substitutional Ge on one Si site 1.9 Å below the Si-terminated TaSi2(10-12) surface; rev-vdW-DF2 (remark: this method missed its lab check on pure metals); substitution energy (Ge taken from solid Ge, Si returned to solid Si) 0.52 eV; segregation energy (from the like site 4.2 Å deep, negative if this site is favored) 0.06 eV
amorphous InGaZnO4, Zn atom (bonded to 4 O; 3.80 Å from the defect) at an O vacancy holding one H (charge -1; as H on metal; the missing O was bonded to 1 In, 1 Ga and 1 Zn; nearest metals In at 1.6 Å, Ga at 1.7 Å, Zn at 2.5 Å, Zn at 2.7 Å and Ga at 3.7 Å); r2SCAN meta-GGA (remark: not checked against measurements; a learned potential made the glass; metals trap two of the electrons, and in HSE06 such forms are almost never as stable as charge +1; without the cell's charged background, about 0.2 eV higher per unit of positive charge; with the core hole its sign may differ); initial-state Zn 1s binding-energy shift (relative to its element's mean in the defect-free film) 0.07 eV; initial-state Zn 1s binding-energy shift (relative to the same atom without the defect) 0.06 eV
amorphous phase of In-Ga-Zn-O with 3:1:2 cation stoichiometry, O atom (bonded to 4 In; 2.96 Å from the defect) at an O vacancy holding one H (charge -1; as H on metal; the missing O was bonded to 3 In and 1 Zn; nearest metals In at 1.7 Å, In at 2.1 Å, In at 2.5 Å, In at 2.7 Å and Zn at 3.7 Å); HSE06 on r²SCAN geometries (remark: such values missed their lab check; a learned potential made the glass; it may ionize in a larger cell; metals trap two of the electrons, and in HSE06 such forms are almost never as stable as charge +1); quadrupole coupling C_Q of ¹⁷O 2.81 MHz
MoCl5 adsorbed on the hydroxylated anatase TiO2 (001) surface (4.7 terminal OH nm⁻²), molecularly adsorbed at 0.78 per nm²; r²SCAN+rVV10 (remark: the real surface's reconstruction is left out); shortest bond from adsorbate Mo to surface O 2.14 Å; shortest hydrogen bond (O-H···Cl, from the surface's H to the acceptor) 2.37 Å; largest change in Mo-Cl bond length on adsorption 0.118 Å
diffusion of the interstitial N along the Σ3 (112)[1-10] symmetric tilt grain boundary in CsCl-type IrAl; DFT (PBEsol) (remark: not checked against measurements); migration barrier (along [1-10]) 1.25 eV; migration barrier (along [11-1]) 1.95 eV; migration barrier in the easiest direction minus the bulk's 0.75 eV; migration barrier in the easiest direction minus the bulk's, plus the segregation energy -1.21 eV
gaseous InMe2(OH2)⁻, in loosely held pieces, anion of: aquadimethylindium; ωB97M-V//ωB97X-D3(BJ); ground-state spin multiplicity 1
reactant complex for gas-phase oxidative addition of HI to PtCl2(CO) to give PtHCl2I(CO), spin multiplicity 1; ωB97X-D3(BJ); entropy at 298 K and 1 bar relative to the separated reactants -139.1 J/(mol K); total Hirshfeld charge on the first reactant's atoms -0.29 e
aqueous acid attack by H3O⁺ on cluster-modeled low-k organosilicate (Si(OH)2F-CH3) with hydrolytic Si-C bond rupture, 3 extra explicit H2O, [etchant] = 1 M, associative pathway; ωB97M-V/SMD//B3LYP-D4 (remark: this method missed its lab check; probably too high, as the hydronium must stay beside the bond); electronic energy of the reactant complex relative to the separated reactants -35.2 kJ/mol; electronic energy of the first transition state relative to the separated reactants (Si-O forms) -3.9 kJ/mol; electronic energy of the intermediate relative to the separated reactants (adduct) -4.5 kJ/mol; electronic energy of the second transition state relative to the separated reactants (Si-C breaks and 2 H transfers) 126.9 kJ/mol; electronic energy of the product complex relative to the separated reactants -98.4 kJ/mol
breakdown of CH3C(C)CC(CH)CH3 already adsorbed on ruthenium (10-11) into CH3C(C)CCCH3* and CH*; rev-vdW-DF2 (remark: this method missed its lab check); activation barrier from the adsorbed reactant 0.62 eV
amorphous In-Ga-Zn oxide (In:Ga:Zn = 1:2:1), Ga atom (neighbours O at 1.86, 1.87, 1.88 and 1.93 Å; nearest metal Ga at 2.89 Å; 2.59 Å from the defect) at an O vacancy (charge +2; the missing O was bonded to 1 In and 2 Ga; nearest metals Ga at 2.0 Å, In at 2.4 Å, Ga at 2.6 Å, Zn at 2.6 Å and In at 3.2 Å); r2SCAN meta-GGA (remark: such values missed their lab check; a learned potential made the glass; includes a lasting rearrangement of the glass); quadrupole coupling C_Q of ⁷¹Ga 28.9 MHz; field-gradient asymmetry η 0.74
niobium trialuminide(112) surface in I4/mmm, #139, axes: 3.8 × 3.8 × 8.6 Å; rev-vdW-DF2 (remark: not checked against measurements); work function 4.45 eV
the gas-phase dissociative ionization e⁻ + HfH2F2 → HfHF2⁺ + H + 2 e⁻; PBE0-D3(BJ)//ωB97X-D3(BJ) (remark: not checked against measurements); thermochemical threshold energy at 0 K 10.99 eV
Zn(hfac) adsorbed on Cu(111), hfac: hexafluoroacetylacetonate; rev-vdW-DF2; shortest bond from adsorbate Zn to surface Cu 2.48 Å; longest Zn-O bond length within the adsorbate 2.00 Å; O-C bond length within the adsorbate 1.27 Å; longest C-C bond length within the adsorbate 1.55 Å; C-F bond length within the adsorbate 1.35 Å
the aqueous cleavage of the Zr-O bond of ZrF3-OZr(OH)3 (a cluster model of ZrO2) by HF2⁻, 3 further explicit waters, etchant at 1 mol/L, a path on which the metal first binds the new group; ωB97M-V/SMD//B3LYP-D4 (remark: this method missed its lab check; includes the metal's uptake of water; the metal may hold too few waters; forms with a further bridge, which can be much lower, were left out); Gibbs energy of the third intermediate relative to the separated reactants (with the bond whole and a new group other than water on the metal, 25 °C) -183.0 kJ/mol; Gibbs energy of the fourth transition state relative to the separated reactants (Zr-O breaks, 25 °C) -133.1 kJ/mol; Gibbs energy of the product complex relative to the separated reactants (25 °C) -167.9 kJ/mol
clean RuAl(110) surface, S atom (in FS; bonded to F, and to 2 Ru of the surface) of reacted SF4 (split into FS (on Ru), F (on Al) and 2 × F (on Al and Ru)), surface concentration Γ = 1.00 nm⁻²; PBEsol ΔSCF on r²SCAN+rVV10 geometries (remark: not checked against measurements; other products may be lower); core-level S 2p3/2 binding-energy shift (relative to S bonded to 4 F in gaseous SF4, after adding the adsorbate-free surface's work function) -9.15 eV
defect complex of an oxygen vacancy and an added hydrogen atom near the a-Al2O3/a-InGaZnO4 heterointerface, distance from interface 1 into the amorphous Al2O3: 1.2 Å; r2SCAN meta-GGA (remark: one site in one model; includes a wider rearrangement of the stack; a lower structure may be missing; the passivant doesn't stay bonded at the defect; binding against interstitial H probably comes from the glass's unlike sites, not an attraction; not checked against measurements); binding energy (positive if bound) relative to interstitial H 5.2 Å into the amorphous Al2O3 (Fermi level at mid-gap of amorphous InGaZnO4) 0.33 eV
*CH2N → *HCN + *H on Al3Ti(110) (Al-terminated); RPBE//rev-vdW-DF2; activation barrier from the adsorbed reactant 1.36 eV
amorphous In-Ga-O with In:Ga = 1:2, O atom (bonded to 3 Ga at 1.81 to 1.93 Å), quenched, defect-free, sample ID 2; r2SCAN meta-GGA (remark: such values missed their lab check; a learned potential made the glass); quadrupole coupling C_Q of ¹⁷O 5.19 MHz; field-gradient asymmetry η 0.28
gaseous HfCp(NH2)3, name: triamido(cyclopentadienyl)hafnium; binary-encounter-Bethe (BEB) theory on Hartree-Fock orbitals with an ωB97M-V threshold (remark: not checked against measurements; Hartree-Fock's electronic state may differ from DFT's); total electron-impact ionization cross section at 10 eV 0.415 Å²; total electron-impact ionization cross section at 12 eV 1.77 Å²; total electron-impact ionization cross section at 15 eV 3.99 Å²; total electron-impact ionization cross section at 20 eV 8.68 Å²; total electron-impact ionization cross section at 30 eV 15.5 Å²; total electron-impact ionization cross section at 50 eV 21.3 Å²
amorphous phase of In-Ga-Zn-O with 1:3:2 cation stoichiometry, O atom (bonded to 1 Ga and 3 Zn; 3.66 Å from the defect) at interstitial H (charge +1; as a hydroxyl; nearest metals Zn at 2.2 Å, Zn at 2.4 Å, Ga at 2.4 Å, Zn at 2.5 Å and Zn at 2.5 Å); r2SCAN meta-GGA (remark: not checked against measurements; a learned potential made the glass; without the cell's charged background, about 0.2 eV higher per unit of positive charge; with the core hole its sign may differ); initial-state O 1s binding-energy shift (relative to its element's mean in the defect-free film) 0.43 eV; initial-state O 1s binding-energy shift (relative to the same atom without the defect) 0.03 eV
Co native oxide surface model: wurtzite CoO(0001), 5.7 OH/nm², all bridging, reaction OH* + AcOH → OAc* + H2O (AcOH = acetic acid), simulation cell cross-section 1.40 nm²; optB88-vdW//r²SCAN+rVV10 (remark: not checked against measurements; this method nearly closes the oxide's gap); reaction energy (from the separated reactants to the adsorbed products) -1.18 eV; reaction energy (from the separated reactants to the separated products) -0.93 eV; desorption energy of the gaseous product 0.25 eV
rhodium silicide in Pnma, #62, randomly distributed substitutional Rh on Si sites, 12% of Si sites, equivalent to 6.0 per 100 total lattice sites, no thermal vibrations, isotropic average; r²SCAN + Kubo-Greenwood on PBEsol geometries (remark: not checked against measurements; the host has few or slow carriers, so it may be off severalfold; many defects may have changed form on relaxing; a cell changed shape, which a film might not allow); residual resistivity 251 μΩ cm; residual resistivity per defect concentration 42 μΩ cm per % of sites
amorphous In-Ga oxide (In:Ga = 2:1), O atom (bonded to 2 In and 1 Ga at 1.85 to 2.22 Å), defect-free, quenched sample 2; LAK on r²SCAN geometries (remark: such values missed their lab check; a learned potential made the glass); quadrupole coupling C_Q of ¹⁷O 5.35 MHz
the gas-phase dissociation Ru(allyl)I → Ru(allyl) + I; B2GP-PLYP-D3(BJ)//ωB97X-D3(BJ) (remark: not checked against measurements); bond dissociation energy at 0 K 3.02 eV